Computed values

We ran transition-state theory on optB88-vdW//r2SCAN+rVV10 on the reaction HfI4 → HfI4* (between the inhibitors) at a full inhibitor layer of 3-hexyne (bound by hexyne → C6H9* + ½ H2; 3.2 per nm²), less one molecule per cell, on bare Ru(0001) (1.57 nm² cell, gas at 10 Pa) (remark: not checked against measurements; from a constrained structure, not a true saddle; the inhibitors move aside, over an unknown barrier; the top may be a constrained point on the way into the layer; with estimated vibrations) and found that its Arrhenius activation energy of the reaction from the adsorbed state (250 °C) is 0.46 eV.

We ran transition-state theory on rev-vdW-DF2//r2SCAN+rVV10 on the reaction HfCp2Me2 → Hf(C5H5)2Me* + Me* (HfCp2Me2 = bis(cyclopentadienyl)dimethylhafnium) at a full inhibitor layer of butanethiol (bound by BuSH → C4H9S* + ½ H2; 6.1 per nm²), less one molecule per cell, on clean (110) surface of tungsten (in-plane cell area 1.48 nm², pressure of the gas 10 Pa) (remark: not checked against measurements; from a constrained structure, not a true saddle; the reference layer relaxed to a lower form; with estimated vibrations) and found that its Arrhenius activation energy of the reaction from the adsorbed state (250 °C) is 4.40 eV, its log10 of the rate constant of the reaction from the adsorbed state in s⁻¹ (250 °C) is -32.4 and its log10 of the reaction probability per collision (250 °C) is -46.3.